Computed values

crystal, symmetry, functional, result
cubic YPd4In, F-43m, r2SCAN, Y-site Vzz 0.00 ×10²¹ V/m²; Pd-site Vzz -9.84 ×10²¹ V/m²; EFG asymmetry (Pd) 0.00; magnitude of e²qQ/h at the Pd site 157 MHz; highest Pd NQR frequency 47.1 MHz; In-site Vzz 0.00 ×10²¹ V/m²
RbHg2InF8, P-1, r2SCAN, Rb-site Vzz -5.29 ×10²¹ V/m²; EFG asymmetry (Rb) 0.57; magnitude of e²qQ/h at the Rb site 17.1 MHz; highest Rb NQR frequency 8.98 MHz; In-site Vzz 12.3 ×10²¹ V/m²; EFG asymmetry (In) 0.55
Pd8CuAl2, C2/m, r2SCAN, Cu-site Vzz -0.50 ×10²¹ V/m²; EFG asymmetry (Cu) 0.18; magnitude of e²qQ/h at the Cu site 2.69 MHz; highest Cu NQR frequency 1.35 MHz; Al-site Vzz -1.07 ×10²¹ V/m²; EFG asymmetry (Al) 0.36
orthorhombic Pd2PtB, Imm2, r2SCAN, Pd-site Vzz -2.09 ×10²¹ V/m²; EFG asymmetry (Pd) 0.84; magnitude of e²qQ/h at the Pd site 33.3 MHz; highest Pd NQR frequency 9.05 MHz; B-site Vzz 0.53 ×10²¹ V/m²; EFG asymmetry (B) 0.53
cubic MnIn12, Im-3, r2SCAN, Mn-site Vzz 0.00 ×10²¹ V/m²; In-site Vzz 3.65 ×10²¹ V/m²; EFG asymmetry (In) 0.69; magnitude of e²qQ/h at the In site 68.1 MHz; highest In NQR frequency 10.9 MHz
orthorhombic NaMnBr2Cl, Cmcm, r2SCAN+U+rVV10, Cl-site Vzz 7.15 ×10²¹ V/m²; EFG asymmetry (Cl) 0.73; magnitude of e²qQ/h at the Cl site 14.1 MHz; highest Cl NQR frequency 7.67 MHz
Rb2CdNp3S8, Cm, r2SCAN+rVV10, Cd-site Vzz 8.05 ×10²¹ V/m²; EFG asymmetry (Cd) 0.80
tetragonal BaGa2Po4, I422, r2SCAN+rVV10, Ba-site Vzz 2.38 ×10²¹ V/m²; EFG asymmetry (Ba) 0.00; magnitude of e²qQ/h at the Ba site 13.6 MHz; highest Ba NQR frequency 6.80 MHz; Ga-site Vzz -0.58 ×10²¹ V/m²; EFG asymmetry (Ga) 0.97